First-principles data

r2SCAN predicts that LaYAu₂ (space group Amm2) has a first-neighbor distance r(Au–Au) of 3.08 Å, a closest La–Au contact distance of 3.08 Å and a closest Y–Au contact distance of 3.10 Å. r2SCAN gives BaMgO₂ (space group P3₁21) a Ba 5p orbital occupancy per atom of 6.0, a VBM-referenced center of mass of the occupied Ba 5p partial DOS of -10.53 eV, an O 2p orbital occupancy per atom of 5.5 and a VBM-referenced center of mass of the occupied O 2p partial DOS of -0.99 eV. r2SCAN+U predicts that KNiInF₆ (space group P3̄1c) has a net magnetic moment μ of 0.2 μB per atom. r2SCAN gives ScW₂Mn₉ (space group C2) a density of states at the Fermi energy of 0.71 per eV per atom.